A surface Mo atom (bonded to O and 10 Mo, and to N of the adsorbate; 1.1 Å below the adsorbate-free surface's top heavy atom; Mo-O 2.03 Å, Mo-Mo 2.64 to 3.18 Å, Mo-adsorbate N 2.00 Å) beside intact adsorbed NO on Mo(110) with one threefold-site O atom per two top-layer Mo atoms (2×1 periodicity) (0.89 nm⁻² coverage) was studied in r2SCAN ΔSCF on r2SCAN+rVV10 geometries (remark: a bond of the surface opens), where its Mo 3d5/2 BE (vs. EF, one-point calibration to experiment) equals 228.07 eV, its ΔBE(Mo 3d5/2) vs. the substrate peak equals 0.17 eV, its Mo 3d5/2 CLS in the initial-state approximation, relative to the substrate peak equals 0.16 eV and its final-state term of ΔEB(Mo 3d5/2) relative to the substrate peak equals 0.01 eV.